Simulation summary

r²SCAN+rVV10 run on a-SiO2 with a surface OH coverage of 4.1 per nm², reaction O-H* + InCp → O-In* + CpH (InCp = (cyclopentadienyl)indium), in-plane cell area 1.45 nm² (remark: one patch of a glass that a learned potential made; the slab has a lower form) finished: H–C separation at the saddle point for the bond that forms = 1.42 Å, In–O separation at the saddle point for the bond that forms = 2.41 Å, dTS(O–H) of the bond cleaved in the reaction = 1.21 Å, In-C interatomic distance at the TS geometry (min. of 5 bonds broken in the reaction) = 2.68 Å, longest of the 5 scissile In–C bond lengths in the TS geometry = 3.46 Å, lower bound on the imaginary frequency of the transition state = 928 1/cm
r²SCAN+rVV10 run on Hf0.5Zr0.5O2:Ge (Pca2₁, Ge on 6.25% of cation sites), in-plane lattice fixed to the polar phase's (001) plane at 0% biaxial strain, most stable orientation of this phase, one Hf15Zr15Ge2O64 special quasirandom structure (remark: not checked against measurements) finished: energy above the polar Pca2_1 film = 0.0 meV per formula unit
LAK on r²SCAN geometries run on amorphous 10:1:1 indium-gallium-zinc oxide, O atom (bonded to 4 In at 2.07 to 2.33 Å) (the higher in coupling of 2 such), pristine, quenched model 3 (remark: such values missed their lab check; a learned potential made the glass) finished: C_Q(¹⁷O) = -2.45 MHz
rev-vdW-DF2 run on Ge(100)-(2×1):H with one H bonded to each Ge of every dimer, band of the rock of CH3 bonded to N (the 2nd highest in wavenumber of 3 such; one mode per cell) at the reacting site after the step Ge-H* + SiMe3(NMe2) → Ge-NMe2* + SiHMe3, 1.3 nm² per periodic cell (remark: not checked against measurements; the product may have lower forms) finished: surface-normal component of the infrared intensity per cell = 1.0 km/mol
r²SCAN-D4//ωB97X-D3(BJ) run on the product complex of the gas-phase ligand exchange HfCl4 + AlI3 → HfCl3I + AlClI2, singlet (remark: not checked against measurements) finished: enthalpy relative to the separated reactants at 298 K = -71.9 kJ mol⁻¹
ωB97M-V/SMD//B3LYP-D4 run on Ge-Si oxidation reaction of Ge(SiH3)2(OH)-SiH3 (a molecular model of SiGe) with aqueous peroxyacetic acid, microsolvated by 3 additional H2O, c(etchant) = 1 mol/L, oxidation in multiple steps (remark: this method missed its lab check; the change with temperature is unreliable; the vibrations don't confirm a saddle; ωB97M-V's barriers for Ge and SiGe are far above those from measured etch rates) finished: Δ‡G at 80 °C (greatest increase from the reactants or any preceding local minimum) = 83.7 kJ mol⁻¹, lg(k/s⁻¹) per bond from Eyring theory at 80 °C and c(etchant) = 1 mol/L = 0.5
r²SCAN-D4//ωB97X-D3(BJ) run on the gas-phase dissociative electron attachment e⁻ + Ge(OH)(acac) → Ge(acac) + OH⁻, acac: acetylacetonato (remark: not checked against measurements) finished: thermodynamic threshold (T = 0 K) = 2.69 eV
ωB97X-D3(BJ) run on the transition state of the gas-phase reaction MoO2Br2 + cyclo[NHSiH2NHSiH2] → MoO2(NHSiH2NHSiH2Br)Br, singlet path; second reactant: a molecular model of a silazane ring of two Si; surface modeled: silicon nitride finished: absolute value of the imaginary frequency = 47 1/cm, total Hirshfeld charge of the reactant 1 fragment = -0.01 e
B3LYP-D4/C-PCM run on first transition state in the aqueous cleavage of the Si-O bond of Si(OSi(OH)3)(OH)2-OSi(OH)3 (a cluster model of SiO2) by water, 3 further explicit waters, in pure water, associative path; at this point: Si-O forms and 2 H transfers finished: Si–O(leaving group) distance = 1.686 Å, absolute value of the imaginary frequency = 571 1/cm, d(Si–O) of the forming bond = 1.822 Å, ∠(forming bond, bond to LG) = 88 °
r²SCAN ΔSCF on r²SCAN+rVV10 geometries run on bare NiSi(010), in the setting Pnma, whose b is the shortest axis, surface Si atom (bonded to 4 Ni and Si, and to Mo of the adsorbate; level with the adsorbate-free surface's top heavy atom) beside intact adsorbed MoCl5, coverage 0.89 per nm² (remark: its lab check passed, but had no case like this; the thin slab distorts; the surface is metastable, as it has a lower form; partly dissociated, with a bond stretched by over 18%; at best metastable, as a reacted form is lower) finished: EB(Si 2p3/2) (EF = 0, calibrated to one experimental line) = 99.02 eV, XPS chemical shift of Si 2p3/2 from the substrate component = -0.54 eV, Si 2p3/2 core-level shift excluding final-state screening, relative to the same line of the substrate = -0.49 eV, core-hole screening contribution to the Si 2p3/2 BE shift relative to the substrate signal = -0.05 eV
PBE0-D3(BJ)//ωB97X-D3(BJ) run on entrance-channel complex of the gas-phase MoO2I2 + NH3 → MoO(NH2)(OH)I2 addition, spin singlet (remark: not checked against measurements) finished: enthalpy relative to the separated reactants at 298 K = -60.4 kJ mol⁻¹
LAK on r²SCAN geometries run on amorphous InGaZnO4 cooled from the melt at 3 K/ps, In atom (neighbours O at 2.03, 2.10, 2.13, 2.15 and 2.22 Å; nearest metal Ga at 3.09 Å; 2.47 Å from the defect) at an O vacancy (charge +1; the missing O was bonded to 1 In and 2 Ga; nearest metals Ga at 1.8 Å, Ga at 2.0 Å, In at 2.5 Å, In at 3.2 Å and Ga at 3.7 Å) (remark: not checked against measurements; a learned potential made the glass; the isotropic part lacks core polarization; this form is never the stable one in HSE06) finished: ¹¹⁵In Fermi contact hyperfine coupling = -49.3 MHz, ¹¹⁵In HFCC (smallest-magnitude principal component) = -42.7 MHz, ¹¹⁵In HFCC (intermediate-magnitude principal component) = -52.2 MHz, ¹¹⁵In hyperfine interaction along the principal axis of strongest coupling = -52.9 MHz
r²SCAN+rVV10 run on HCl on the fully Si–OH terminated 4H-SiC(0001) surface, associative (non-dissociative) adsorption at 1.02 nm⁻² (remark: an idealized termination) finished: deformation energy of the substrate = 0.06 eV, ΔE_def of the adsorbate = 0.02 eV, interaction energy of the deformed adsorbate and surface = -0.42 eV, nonlocal dispersion contribution to the adsorption energy = -0.11 eV, change in zero-point energy upon adsorption = 0.06 eV, highest harmonic wavenumber of the adsorbate = 2485 1/cm
ωB97X-D3(BJ) run on gas-phase reaction Hf(CH3O)(MeCp)2(CH3) + cyclo[OSiH2OSiH2] → Hf(OSiH2OSiH2CH3)(CH3O)(MeCp)2, second reactant: a molecular model of a siloxane ring of two Si; surface modeled: silica finished: Hirshfeld partial charge on Hf in the reaction product = 0.63 e, reaction-centre Si charge in the product by Hirshfeld partitioning = 0.40 e
ωB97X-D3(BJ) run on gaseous ZrCp(NH2), name: amido(cyclopentadienyl)zirconium finished: zero-point energy = 2.929 eV
ωB97M-V//r²SCAN+rVV10 run on bare wurtzite ZnO(10-10), reaction Zn* + CH3OH(g) → Zn(OCH3)* + H* (on O) at a top Zn atom (originally bonded to 3 O), 1.34 nm² cell (remark: not checked against measurements; a state may be metastable) finished: reaction energy for uptake of the ligand = -1.33 eV
DFT (PBEsol) run on Sc-doped wurtzite AlN with Sc on 16.7% of cation sites, uniform switching path through layered-hexagonal, (0001) film, ε_biax = -2%, one quasirandom Al40Sc8N48 cell finished: spontaneous polarization Ps (half the switched charge along c) = 133.7 μC cm⁻²
r2SCAN meta-GGA run on amorphous indium-zinc oxide (1:5 In:Zn), O atom (bonded to 1 In and 3 Zn; 3.35 Å from the defect) at an O vacancy (charge +2; the missing O was bonded to 4 Zn; nearest metals Zn at 2.1 Å, Zn at 2.5 Å, Zn at 2.6 Å, Zn at 2.7 Å and Zn at 3.7 Å) (remark: such values missed their lab check; a learned potential made the glass; includes a lasting rearrangement of the glass) finished: C_Q(¹⁷O) = -1.59 MHz, electric-field-gradient (EFG) asymmetry η = 0.60
rev-vdW-DF2 run on surface reaction AlH(CH3)2Cl_ads → Al(CH3)2Cl_ads + H_ads on Al3Sc(111), Al/Sc termination finished: Al–H distance in the transition state, breaking bond = 2.20 Å, imaginary frequency of the transition state (magnitude, rigid slab) = 38 1/cm, q_ads(TS), net Bader charge = -1.10 e, ZPVE correction to the forward barrier height = -0.02 eV
r2SCAN meta-GGA run on HfO2 in P21/c, cleavage on the (010) plane, baddeleyite structure, axes a < b < c, β = 100°, cut between atomic planes 0.08 Å apart, with O outermost on both sides (remark: on a k-mesh that may miss the band edges) finished: theoretical band gap at a rigid opening of 1.05 Å = 3.22 eV, theoretical band gap at a rigid opening of 1.4 Å = 2.96 eV, theoretical band gap at a rigid opening of 1.9 Å = 2.68 eV, theoretical band gap at a rigid opening of 2.6 Å = 2.49 eV, theoretical band gap at a rigid opening of 3.6 Å = 2.45 eV
harmonic transition-state theory on rev-vdW-DF2 run on C2H4* dissociation to 2 CH2* on Ni(111) (remark: this method missed its lab check on barriers) finished: log10(kf/s⁻¹) at 200 °C = 3.8, log10(kf/s⁻¹) at 300 °C = 5.4, log10(kf/s⁻¹) at 400 °C = 6.5, log10 of the reverse rate constant in s⁻¹ at 300 °C, per site at unit coverages = 7.7, log10 of the reactive uptake coefficient per gas-surface collision at T = 300 °C = -1.6
LDA on r²SCAN+rVV10 geometries run on a free-standing (001) film of 6 cation layers cut from monoclinic (P21/c) HfO2, 2×1 cell, bare, doped with 2 La for Hf and 1 O vacancy per 53 Å² cell, dopants in the outermost cation layer (remark: the same calculation in r2SCAN+rVV10 missed its lab check; includes a lasting rearrangement of the host; the doped film is only metastable with the dopants in the middle) finished: La segregation energy with respect to the middle of the slab (negative values favour segregation) = -2.043 eV per La
scalar-relativistic Hartree-Fock run on single gas-phase pair of neutral Li and Si atoms, lowest potential curve found, separated-atom asymptote set to zero (remark: not checked against measurements) finished: interaction energy at a separation of 1.2 Å = 9.672 eV, interaction energy at a separation of 1.3 Å = 7.309 eV, interaction energy at a separation of 1.4 Å = 5.163 eV, interaction energy at a separation of 1.5 Å = 3.370 eV, interaction energy at a separation of 1.6 Å = 1.978 eV, interaction energy at a separation of 1.8 Å = 0.153 eV
r²SCAN+rVV10 run on otherwise Cl-passivated Si(001)-2×1 surface with rebonded SB steps, reaction Br* + H* → HBr(g) (recombinative desorption) at two neighbouring rebonded atoms at a step's foot (Si-Br and Si-H), in-plane supercell area 4.73 nm² (remark: this method missed its lab check on barriers; the saddle may be that of another motion) finished: activation energy = 2.93 eV, Ea,rev (from adsorbed products) = 0.06 eV, energetic span of the reaction path, desorption included (largest rise from any state to a later one) = 3.21 eV